DFT results

Calculations on TiSn2V3(PO4)6 (P1) with r²SCAN+U shifted to the HSE06 gap yield a calculated absorption onset relative to the band gap of 0.02 eV, an optical absorption edge at 10 μm⁻¹ (direct transitions only) of 1.92 eV, a direct optical absorption coefficient α at λ = 589 nm of 17 per μm and an ideal solar conversion efficiency of a 0.5 micron thick PV cell without phonon-assisted absorption of 14.1 %.

With r²SCAN+U shifted to the HSE06 gap, we obtain for Ba2MgMo4O10(SeO3)4 (P1) a calculated absorption onset relative to the band gap of 0.11 eV, an optical absorption edge at 10 μm⁻¹ (direct transitions only) of 4.33 eV, a direct optical absorption coefficient α at λ = 589 nm of 0.00 per μm and an ideal solar conversion efficiency of a 0.5 micron thick PV cell without phonon-assisted absorption of 10.7 %.

Calculations on Rb2KRuO4 (C2) with r²SCAN shifted to the HSE06 gap yield a calculated absorption onset relative to the band gap of 0.09 eV, an optical absorption edge at 10 μm⁻¹ (direct transitions only) of 2.58 eV, a direct optical absorption coefficient α at λ = 589 nm of 0.00 per μm and an ideal solar conversion efficiency of a 0.5 micron thick PV cell without phonon-assisted absorption of 14.0 %.

With r²SCAN+rVV10 shifted to the HSE06 gap, we obtain for YBr (yttrium monobromide) (#166) a calculated absorption onset relative to the band gap of 0.45 eV, an optical absorption edge at 10 μm⁻¹ (direct transitions only) of 1.20 eV, a direct optical absorption coefficient α at λ = 589 nm of 24 per μm and an ideal solar conversion efficiency of a 0.5 micron thick PV cell without phonon-assisted absorption of 16.7 %.